| compound | symmetry | method | result | experiment |
|---|---|---|---|---|
| Ba₂Rh₅Ga₄ | Fmmm | DFT-r2SCAN | number of electrons in occupied 5p states per Ba atom 5.9; DOS-weighted average of E − EF over occupied Ba 5p states -13.15 eV; number of electrons in occupied 4d states per Rh atom 8.5; DOS-weighted average of E − EF over occupied Rh 4d states -2.04 eV; number of electrons in occupied 4s states per Ga atom 1.3; DOS-weighted average of E − EF over occupied Ga 4s states -6.58 eV | - |
| LaZr3F15 | R3m | DFT-r2SCAN | pressure coefficient of the band gap dE_g/dP 64.8 meV/GPa; calculated volume deformation potential of the band gap aV -4.85 eV; calculated direct band gap deformation potential ∂Eg,dir/∂ln V -4.41 eV; bulk modulus −V(∂P/∂V) 74.8 GPa | - |
| Ti2SbS | R3m | DFT-r2SCAN | ε2 at 0.5 eV excluding the intraband (Drude) term 33; ε2 at 0.75 eV excluding the intraband (Drude) term 25; ε2 at 1 eV excluding the intraband (Drude) term 31; ε2 at 1.25 eV excluding the intraband (Drude) term 27; ε2 at 1.5 eV excluding the intraband (Drude) term 25; ε2 at 2 eV excluding the intraband (Drude) term 21 | - |
| Cs2CaThTe4 | P2/m | r2SCAN+rVV10 | m*_DOS (electrons) 0.87 m₀; NC (300 K) 2e+19 per cm³; splitting between the lowest and second-lowest conduction bands 0.88 eV; hole mass 1.0 m₀; hole DOS effective mass 1.3 m₀; valence-band effective DOS at 300 K 3.9e+19 per cm³ | - |
| MgTi5Co6 | Immm | DFT-r2SCAN | elastic stiffness constant C11 277 GPa; elastic stiffness constant C12 89.3 GPa; elastic stiffness constant C13 87.2 GPa; elastic stiffness constant C22 266 GPa; elastic stiffness constant C23 91.7 GPa; elastic stiffness constant C33 271 GPa | - |
| titania | Pnma | DFT-r2SCAN | electron effective mass along the b axis 1.8 m₀; conduction-band effective mass along a 3.7 m₀; c-axis electron effective mass 4.9 m₀ | TiO2 (anatase, I41/amd): electron mass 1 m_e (single crystal), electron mass 1 m_e (approximate) |
| FrMn₂P₆O₁₈ | C2/m | r2SCAN+U | principal EFG component Vzz at the Fr site 17.9 ×10²¹ V/m²; EFG asymmetry (Fr) 0.09; principal EFG component Vzz at the Mn site 2.63 ×10²¹ V/m²; EFG asymmetry (Mn) 1; absolute value of eQV_zz/h at the manganese nucleus 21.0 MHz; highest Mn NQR frequency 5.56 MHz | - |
| Zn2SnGeN4 | I-4 | DFT-r2SCAN | number of electrons in occupied 3d states per Zn atom 10; occupied Zn 3d band center relative to the valence band maximum -5.29 eV; number of electrons in occupied 5s states per Sn atom 1.0; occupied Sn 5s band center relative to the valence band maximum -8.58 eV; number of electrons in occupied 5p states per Sn atom 1.2; occupied Sn 5p band center relative to the valence band maximum -3.89 eV | - |
| Y₂Pd₂Al₃ | C2/m | DFT-r2SCAN | electronic DOS at the Fermi energy 0.57 per eV per atom | - |
| Sc₃SnO | P4/mbm | DFT-r2SCAN | color coordinate L* 67; redness (a*) 5; color parameter b* -4; chroma (C*ab) 7 | - |
| CaV₂Ru₃ | P4/mmm | DFT-r2SCAN | ε2 at 0.5 eV excluding the intraband (Drude) term 43; ε2 at 0.75 eV excluding the intraband (Drude) term 54; ε2 at 1 eV excluding the intraband (Drude) term 48; ε2 at 1.25 eV excluding the intraband (Drude) term 49; ε2 at 1.5 eV excluding the intraband (Drude) term 36; ε2 at 2 eV excluding the intraband (Drude) term 41 | - |
| Y2Pt4InAl | P-3m1 | DFT-r2SCAN | first-neighbor distance r(Pt–Al) 2.66 angstrom; first-neighbor distance r(Pt–In) 2.70 angstrom; first-neighbor distance r(Y–Pt) 2.94 angstrom | - |
| CsLiPbSe₂ | C2/m | DFT-HSE06 | calculated VBM–CBM gap 2.18 eV | - |
| BaCuF6 | P-1 | DFT-HSE06 | maximum absolute local magnetic moment on Cu (atomic-sphere integration) 0.55 Bohr magnetons; maximum absolute local magnetic moment on F (atomic-sphere integration) 0.20 Bohr magnetons | - |
| CuNi(SO₄)₂ | P2₁/c | r2SCAN+U | absolute value of eQV_zz/h at the nickel nucleus 10.6 MHz; highest Ni NQR frequency 5.53 MHz; principal EFG component Vzz at the S site -1.69 ×10²¹ V/m²; EFG asymmetry (S) 0.86; absolute value of eQV_zz/h at the sulfur nucleus 2.83 MHz; highest S NQR frequency 1.58 MHz | - |
| Rb2CePu2S6 | C2/m | r2SCAN+rVV10 | magnetic moment at the Ce site 0.71 Bohr magnetons | - |